Compound  Space group  Theory  Remark  Magnetic moment [μB per atom]
tetragonal LaFe4Si2  #136  r2SCAN meta-GGA  -  1.39
Ti3C  P6322  r2SCAN meta-GGA  -  0.00
triclinic CoPd5Si2  #2  r2SCAN meta-GGA  the magnetic order is undecided  0.21
Mg2FeOsO6  R3  r²SCAN+U  -  0.20
tetragonal HgMn2Te2  #139  r²SCAN+rVV10  -  0.00
tetragonal LuTaRu4Sn2  #123  r2SCAN meta-GGA  -  0.00
Re(NH3)2O(OH)2·2H2O  C2/m  r²SCAN+rVV10  the magnetic order is undecided  0.01
Li3NbO4  P-1  r2SCAN meta-GGA  -  0.00
Bi2Ga4O8(O2)  P21/c  HSE06+D3  -  0.00
orthorhombic Sr2LuMn2FeO9  #62  r²SCAN+U  the magnetic order is undecided  0.73
hexagonal Sr3Al5P  #189  r2SCAN meta-GGA  -  0.00
monoclinic La2CuFeO6  #14  r²SCAN+U  -  0.30